We ran r2SCAN + T-matrix and Boltzmann transport on W_{In} in ZnInGaO4 in R3m (ordered supercell, q = +2, 1 unpaired e⁻, free carriers excluded as phonon scatterers, 1×10²⁰ defects/cm³, averaged over all directions) (remark: this method missed its lab check on dopants that give free carriers; the defect's scattering is probably a little low; leaves out scattering by the defect's spin or reorientation; the change in the bonds probably reaches beyond the atoms calculated; the real, disordered material conducts heat much less well) and found that its lattice thermal conductivity at 200 K is 27.7 W/(m K), its lattice thermal conductivity at 400 K is 13.4 W/(m K) and its lattice thermal conductivity at 600 K is 8.87 W/(m K).
When P_{i} in β-Si3N4 (q = +2, S = 1/2, no electron-phonon scattering, defect density 1e20 cm⁻³, orientational average) is calculated with PBEsol (partly with r2SCAN force constants) + T-matrix and Boltzmann transport (remark: the same calculation in r2SCAN missed its lab check on dopants that give free carriers; the defect's scattering is probably a little low; leaves out scattering by the defect's spin or reorientation; this method makes the pure crystal's conductivity far too high), the lattice thermal conductivity at 200 K is 119 W/(m K), the lattice thermal conductivity at 400 K is 66.7 W/(m K) and the lattice thermal conductivity at 600 K is 46.7 W/(m K).
When Cu on Si's site in 4H-SiC in P63mc (4H polytype, hexagonal (h) Si site, charge -2, 1 unpaired electron, no free-carrier scattering, 1e20 defects/cm³, averaged over directions) is calculated with HSE06 (partly with r2SCAN force constants) + T-matrix and Boltzmann transport (remark: the same calculation in r2SCAN missed its lab check on dopants that give free carriers; the defect's scattering is probably a little low; leaves out scattering by the defect's spin or reorientation; rough, as its electronic state depends on the k-points), the lattice thermal conductivity at 200 K is 255 W/(m K), the lattice thermal conductivity at 400 K is 122 W/(m K) and the lattice thermal conductivity at 600 K is 85.5 W/(m K).
When Ta_{Ge} in Ge (charge state +1, off-site Ta (interstitial–vacancy-like), free-carrier scattering neglected, defect concentration 1×10²⁰ cm⁻³) is calculated with r2SCAN + T-matrix and Boltzmann transport (remark: this method missed its lab check on dopants that give free carriers), the lattice thermal conductivity at 200 K is 37.3 W/(m K), the lattice thermal conductivity at 400 K is 22.1 W/(m K) and the lattice thermal conductivity at 600 K is 16.3 W/(m K).